Simulation summary

formula; case; theory; remark; binding energy (positive if bound) relative to interstitial F 6.4 Å into the amorphous SiO2 (Fermi level at the VBM of Si) [eV]; binding energy (positive if bound) relative to interstitial F 6.4 Å into the amorphous SiO2 (Fermi level at mid-gap of Si) [eV]; binding energy (positive if bound) relative to interstitial F 6.4 Å into the amorphous SiO2 (Fermi level at the CBM of Si) [eV]
Si dangling bond (backed by three O) with added F near the interface of SiO2 on Si(001) (model 4); 3.8 Å into the a-SiO₂ from interface 1; DFT (r2SCAN); "one site in one model; the site was built around H, so may be tight; a lower structure may be missing; not checked against measurements"; 3.60; 3.60; 3.60